With PBEsol, we obtain for V diffusion along the (10-12)[1-210] symmetric tilt grain boundary in hcp Ru (remark: the same calculation in r2SCAN missed its lab check) an activation energy for diffusion along [1-210] (including any defect formation energy) of 4.08 eV and an activation energy for diffusion along [10-1-1] (including any defect formation energy) of 4.38 eV.